Ta substituting for Si at the (011) twin boundary in C54 TiSi2, 0.88 solute atoms per nm², with a the shortest axis and c the longest | r²SCAN | min. Ta-Si interatomic distance, d_min: 2.50 angstrom | min. Ta-Ti interatomic distance, d_min: 2.60 angstrom | QTAIM (Bader) atomic charge of the Ta solute: 0.39 e | Δδn (normal expansion, relative to clean GB): 0.06 angstrom